amorphous In-Ga-Zn oxide (In:Ga:Zn = 1:4:1), Ga atom (bonded to 4 O at 1.81 to 1.86 Å), defect-free, quenched sample 8 | r²SCAN (remark: such values missed their lab check; a learned potential made the glass) | ⁷¹Ga C_Q 17.9 MHz | EFG asymmetry parameter η 0.86
thermal atomic layer deposition of CoAl on the Al/Co-terminated CoAl(110) surface using sequential CoCl2(tmeda), Al(CH3)3 and H2 pulses, doses: 10 Pa for 2 s then 100 Pa for 10 s then 100 Pa for 10 s, with 5 s purges, tmeda: tetramethylethylenediamine | a mean-field microkinetic model on optB88-vdW//rev-vdW-DF2 (worse than guessing on published processes) (remark: this model missed its lab check; the model has no sink for the precursor's carbon, so any that stays limits growth; no growth of CoAl; that may be false, as this functional puts deposition too far uphill) | net number of Al atoms deposited per unit area per cycle at 100 °C 0.00 atoms/nm² | net number of Co atoms deposited per unit area per cycle at 100 °C 0.00 atoms/nm²
amorphous In-Zn mixed oxide with a molar In-to-Zn ratio of 5:1, In atom (bonded to 5 O and 1 H; to 5 O without the defect; 2.02 Å from the defect) at an O vacancy holding one H (charge -1; as H on metal; the missing O was bonded to 3 In; nearest metals In at 1.7 Å, In at 2.0 Å, In at 2.3 Å, In at 2.9 Å and Zn at 3.4 Å) | LAK on r2SCAN geometries (remark: such values missed their lab check, which had only other elements; a learned potential made the glass; the structure isn't a minimum in HSE06; it may ionize in a larger cell; metals trap two of the electrons, and in HSE06 such forms are almost never as stable as charge +1) | ¹¹⁵In nuclear quadrupole coupling constant (C_Q) -133 MHz
W diffusion along the Σ13 (510)[001] symmetric tilt grain boundary in bcc Mo | PBEsol (remark: the same calculation in r2SCAN missed its lab check; may depend on the cell's width) | activation energy in the easiest direction minus the bulk value -1.85 eV | difference between grain-boundary and bulk activation energies plus segregation energy (lowest-barrier direction) -1.86 eV